Calculated properties

Fe$_2$AlSi (Fm$\bar{3}$m) was studied in DFT-r2SCAN, where its average QTAIM charge of Fe equals -1.10 e, its average QTAIM charge of Al equals 2.22 e and its average QTAIM charge of Si equals -0.02 e.
Within r2SCAN+rVV10, KCuS (Pnma) is found to have an electric field gradient V$_{zz}$ at K of -1.37 ×10²¹ V/m², a quadrupole asymmetry parameter for potassium of 0.20, a magnitude of the K quadrupole coupling constant of 1.99 MHz, a highest-frequency K NQR line of 1.00 MHz, an electric field gradient V$_{zz}$ at Cu of -9.38 ×10²¹ V/m² and a quadrupole asymmetry parameter for copper of 0.05.